According to r2SCAN, Ir₃MnY₂ in R3̄m, No. 166 has a lightness in the CIE L*a*b* color space of 79, a CIE 1976 a* coordinate of -1, a yellowness (b*) of 1 and a chroma in the CIE L*a*b* colour space of 1.
At the r2SCAN level, Cu₂ScY in P4/mmm, No. 123 shows a lightness in the CIE L*a*b* color space of 70, a CIE 1976 a* coordinate of 3, a yellowness (b*) of 10 and a chroma in the CIE L*a*b* colour space of 11.
At the r2SCAN level, Y2Pt4In3Ge in P-4m2 shows a lightness in the CIE L*a*b* color space of 78, a CIE 1976 a* coordinate of 4, a yellowness (b*) of 6 and a chroma in the CIE L*a*b* colour space of 7.
At the r2SCAN level, CaIr12B6 in R-3m shows a lightness in the CIE L*a*b* color space of 80, a CIE 1976 a* coordinate of 1, a yellowness (b*) of 1 and a chroma in the CIE L*a*b* colour space of 1.
At the r2SCAN level, In₃IrRhZr₃ in P6̄, No. 174 shows a lightness in the CIE L*a*b* color space of 80, a CIE 1976 a* coordinate of 0.00, a yellowness (b*) of 5 and a chroma in the CIE L*a*b* colour space of 5.
At the r2SCAN level, AuNiNb₂ in P4/mmm, No. 123 shows a lightness in the CIE L*a*b* color space of 80, a CIE 1976 a* coordinate of 3, a yellowness (b*) of 4 and a chroma in the CIE L*a*b* colour space of 5.
At the r2SCAN level, Ni9InAl2 in P4/mmm shows a lightness in the CIE L*a*b* color space of 85, a CIE 1976 a* coordinate of -3, a yellowness (b*) of 7 and a chroma in the CIE L*a*b* colour space of 7.
At the r2SCAN level, Pd₅MgCeP₂ in P4/mmm, No. 123 shows a lightness in the CIE L*a*b* color space of 82, a CIE 1976 a* coordinate of 0.00, a yellowness (b*) of 8 and a chroma in the CIE L*a*b* colour space of 8.
At the r2SCAN level, BaAu9In2 in R-3m shows a lightness in the CIE L*a*b* color space of 80, a CIE 1976 a* coordinate of -1, a yellowness (b*) of 2 and a chroma in the CIE L*a*b* colour space of 2.
At the r2SCAN level, CoMoNb₂ in P4/mmm, No. 123 shows a lightness in the CIE L*a*b* color space of 84, a CIE 1976 a* coordinate of 0.00, a yellowness (b*) of 3 and a chroma in the CIE L*a*b* colour space of 3.
According to r2SCAN, AlIrCeH₂ in P6₃/mmc, No. 194 has a lightness in the CIE L*a*b* color space of 68, a CIE 1976 a* coordinate of 4, a yellowness (b*) of 16 and a chroma in the CIE L*a*b* colour space of 17.
At the r2SCAN level, TaRh₂Ge in Cmcm, No. 63 shows a lightness in the CIE L*a*b* color space of 77, a CIE 1976 a* coordinate of 0.00, a yellowness (b*) of -2 and a chroma in the CIE L*a*b* colour space of 2.
According to r2SCAN, W₃VTa in Cmcm, No. 63 has a lightness in the CIE L*a*b* color space of 80, a CIE 1976 a* coordinate of 1, a yellowness (b*) of 1 and a chroma in the CIE L*a*b* colour space of 2.
According to r2SCAN, Al₃Pd₁₂Nb in P4/mmm, No. 123 has a lightness in the CIE L*a*b* color space of 84, a CIE 1976 a* coordinate of -1, a yellowness (b*) of 4 and a chroma in the CIE L*a*b* colour space of 4.
According to r2SCAN, AcMg2Pt in Cmcm has a lightness in the CIE L*a*b* color space of 81, a CIE 1976 a* coordinate of -3, a yellowness (b*) of 0.00 and a chroma in the CIE L*a*b* colour space of 3.
At the r2SCAN level, Zn₂Au₉Sr in I4₁/amd, No. 141 shows a lightness in the CIE L*a*b* color space of 91, a CIE 1976 a* coordinate of -4, a yellowness (b*) of 21 and a chroma in the CIE L*a*b* colour space of 22.
According to r2SCAN, SnAgNd in P6₃mc, No. 186 has a lightness in the CIE L*a*b* color space of 78, a CIE 1976 a* coordinate of 0.00, a yellowness (b*) of 7 and a chroma in the CIE L*a*b* colour space of 7.
According to r2SCAN, Mo₈W₃Ta in Cmmm, No. 65 has a lightness in the CIE L*a*b* color space of 81, a CIE 1976 a* coordinate of 2, a yellowness (b*) of -1 and a chroma in the CIE L*a*b* colour space of 2.
According to r2SCAN, Ni₄NbGe₂ in P4₂/mnm, No. 136 has a lightness in the CIE L*a*b* color space of 78, a CIE 1976 a* coordinate of 2, a yellowness (b*) of 3 and a chroma in the CIE L*a*b* colour space of 3.
According to r²SCAN+rVV10, PtLa₄PTe₂ in P2/m, No. 10 has a lightness in the CIE L*a*b* color space of 59, a CIE 1976 a* coordinate of -3, a yellowness (b*) of -6 and a chroma in the CIE L*a*b* colour space of 7.
At the r2SCAN level, Lu4Ru7Ge6 in Im-3m shows a lightness in the CIE L*a*b* color space of 78, a CIE 1976 a* coordinate of 1, a yellowness (b*) of 6 and a chroma in the CIE L*a*b* colour space of 6.
At the r2SCAN level, Mg2Ir3Ge in R-3m shows a lightness in the CIE L*a*b* color space of 82, a CIE 1976 a* coordinate of 0.00, a yellowness (b*) of 0.00 and a chroma in the CIE L*a*b* colour space of 1.
According to r2SCAN, Hf₄BN₃ in Pm3̄m, No. 221 has a lightness in the CIE L*a*b* color space of 75, a CIE 1976 a* coordinate of 1, a yellowness (b*) of 14 and a chroma in the CIE L*a*b* colour space of 14.
According to r2SCAN, Sr2Ag7In in P-4m2 has a lightness in the CIE L*a*b* color space of 89, a CIE 1976 a* coordinate of 1, a yellowness (b*) of 2 and a chroma in the CIE L*a*b* colour space of 2.